DFT results

compound & symmetry & functional & superconducting temperature by anisotropic Eliashberg theory in r2SCAN [K] \\
\hline
BeHoSi & No. 187 & anisotropic Eliashberg theory in r2SCAN & 0.0 \\
TaNbC & P3m1 & anisotropic Eliashberg theory in r2SCAN & 0.0 \\